DFT results

Compound	Space group	Functional	Result
rhombohedral AsGaGeLu₂O₂Zn	R3m	r2SCAN	density 8.14 g/cm³; energy above competing phases 117 meV/atom; cohesive energy 4.99 eV/atom
monoclinic hafnium tritelluride (HfTe₃)	P2₁/m	vdW-DF3-opt2	density 8.16 g/cm³; energy above competing phases -10 meV/atom; states at Fermi level 0.33 per eV per atom
trigonal C₂Cs₂Pd	P3̄m1	r2SCAN+rVV10	density 4.59 g/cm³; energy above competing phases -3 meV/atom; cohesive energy 4.33 eV/atom
rhombohedral Al₄As₄CdMn₅Se₆	R3m	r2SCAN	density 4.32 g/cm³; energy above competing phases 28 meV/atom; cohesive energy 3.68 eV/atom
tetragonal CoFe₆Ti	I4/mmm	r2SCAN	density 7.67 g/cm³; energy above competing phases 43 meV/atom; cohesive energy 4.78 eV/atom; states at Fermi level 0.41 per eV per atom
tetragonal Al₂CoMn	I4/mmm	r2SCAN	density 5.57 g/cm³; energy above competing phases 80 meV/atom; cohesive energy 4.13 eV/atom; states at Fermi level 0.40 per eV per atom
hexagonal PtTl	P6/mmm	r2SCAN	density 15.16 g/cm³; energy above competing phases 24 meV/atom; cohesive energy 4.05 eV/atom; states at Fermi level 0.27 per eV per atom
tetragonal AgAs₄GaSi₂	I4̄	r2SCAN	density 4.96 g/cm³; energy above competing phases 50 meV/atom; cohesive energy 3.44 eV/atom
Bi3Co2NbO9	Pc	r2SCAN+U	density 8.39 g/cm³
orthorhombic AlO₄Rb₅	Pnma	r2SCAN	density 3.91 g/cm³; energy above competing phases 6 meV/atom; cohesive energy 3.66 eV/atom
Cs2ZnHfTe4	C2/c	r2SCAN+rVV10	density 5.16 g/cm³; energy above competing phases 62 meV/atom; cohesive energy 3.49 eV/atom
tetragonal Ge₂Y	I4₁/amd	PBEsol	density 6.15 g/cm³; energy above competing phases 111 meV/atom; states at Fermi level 0.35 per eV per atom
tetragonal As₅S₃Th₄	P4mm	r2SCAN+rVV10	density 8.50 g/cm³; energy above competing phases 5 meV/atom; cohesive energy 5.83 eV/atom; states at Fermi level 0.23 per eV per atom
Tl2MgNiAl4F18	P-1	r2SCAN	density 4.96 g/cm³; energy above competing phases -8 meV/atom; cohesive energy 4.98 eV/atom
Hf3S4	R3m	r2SCAN	density 8.03 g/cm³; energy above competing phases 119 meV/atom; cohesive energy 6.07 eV/atom; states at Fermi level 0.52 per eV per atom
trigonal C₁₂P₃Y₄	P3̄m1	rev-vdW-DF2	density 3.77 g/cm³; energy above competing phases 33 meV/atom; states at Fermi level 0.20 per eV per atom